Calculated properties

the intermediate in the aqueous cleavage of the Si-H bond of Si(SiH3)2F-H (a cluster model of silicon) by OH⁻ with N(CH3)4⁺, 3 further explicit waters, etchant at 1 mol/L, its parts already together, associative path; at this point: adduct by B3LYP-D4/C-PCM => Si–H_LG distance (LG: leaving group) 1.480 Å, Si-O bond length (entering group) 1.717 Å, ∠(new bond, bond to LG) 98 degrees
first intermediate in the aqueous oxidation of the Si-H bond of Si(CH3)3-H (a cluster model of hydrogen-rich SiC or SiCO) by HO2⁻, 3 further explicit waters, etchant at 1 mol/L, multistep oxidation; at this point: adduct by B3LYP-D4/C-PCM => Si–H_LG distance (LG: leaving group) 1.666 Å, Si-O bond length (entering group) 1.911 Å, ∠(new bond, bond to LG) 173 degrees